First-principles data

DFT-r2SCAN gives CuAl5 [P4/mmm, tetragonal] a density of 3.65 g/cm^3, an energy relative to competing phases of 50 meV per atom, an E_coh of 3.70 eV/atom and a N(EF) of 0.35 per eV per atom.
r2SCAN+U predicts that CuNiV4O12 [P-1, triclinic] has a density of 4.31 g/cm^3.
DFT-r2SCAN gives SrGa2N2 [R-3m] a density of 5.90 g/cm^3, an energy relative to competing phases of 130 meV per atom and an E_coh of 3.99 eV/atom.
DFT-r2SCAN gives strontia [Pm-3m, cubic] a density of 5.76 g/cm^3, an energy relative to competing phases of 381 meV per atom and an E_coh of 4.91 eV/atom. As measured, SrO (Fm-3m) has a cohesive energy of 5.205 eV per atom. As measured, SrO (rock-salt, Fm-3m) has a density of 5.1 g/cm³.
DFT-r2SCAN gives B2 quicklime a density of 3.81 g/cm^3, an energy relative to competing phases of 477 meV per atom and an E_coh of 5.20 eV/atom. When CaO (Fm-3m) is measured, the cohesive energy is 254.7 kcal/mol (experimental atomization energy per formula unit). When CaO (lime, cubic, Fm-3m) is measured, the density is 3.32 g/cm³.
r2SCAN+rVV10 gives RbZnI3 [Cmc2_1, orthorhombic] a density of 4.33 g/cm^3, an energy relative to competing phases of 20 meV per atom and an E_coh of 2.47 eV/atom.
DFT-r2SCAN gives Fe4CoSi [P4/mmm, tetragonal] a density of 7.70 g/cm^3, an energy relative to competing phases of 69 meV per atom, an E_coh of 4.84 eV/atom and a N(EF) of 0.52 per eV per atom.
r2SCAN+rVV10 predicts that K2NiF4-type strontium orthotitanate has a density of 5.06 g/cm^3, an energy relative to competing phases of -10 meV per atom and an E_coh of 6.30 eV/atom. Experimentally, it has a density of 4.7 g/cm³.
DFT-r2SCAN gives Cu6SnWSe8 [F-43m] a density of 6.07 g/cm^3, an energy relative to competing phases of -25 meV per atom and an E_coh of 3.80 eV/atom.
DFT-r2SCAN predicts that ScHf3 [P6_3/mmc, hexagonal] has a density of 10.65 g/cm^3, an energy relative to competing phases of 11 meV per atom, an E_coh of 5.77 eV/atom and a N(EF) of 0.62 per eV per atom.
DFT-r2SCAN predicts that lutetium arsenate [I4_1/amd, tetragonal] has a density of 6.86 g/cm^3, an energy relative to competing phases of -210 meV per atom and an E_coh of 5.63 eV/atom.
DFT-r2SCAN predicts that SrThN2 [R-3m, rhombohedral] has a density of 7.89 g/cm^3, an energy relative to competing phases of -177 meV per atom and an E_coh of 5.86 eV/atom.